First-principles data

- interstitial H in amorphous In2O3 (in cells of 150 atoms), independent structural model 2 with 150 atoms: r2SCAN (remark: a learned potential made the glass; not checked against measurements; the RPA puts such levels lower in energy; the trap may ionise in a larger cell) energy separation EC − ET for the +1/-1 transition between the lowest-energy sites of the two charge states -1.49 eV
- interstitial O2 in amorphous InGaZnO_x (In:Ga:Zn = 1:4:1), void-adjacent site where it sits as triplet O2 in charge state 0, one O not bonded to any metal, the other bonded to In at 2.50 Å: r2SCAN (remark: a learned potential made the glass; not checked against measurements, and a related check on crystals missed; one site in one model) (-2/0) level's depth below the conduction band minimum 0.63 eV, (-1/0) level's depth below the conduction band minimum 0.73 eV, (-2/-1) level's depth below the conduction band minimum 0.54 eV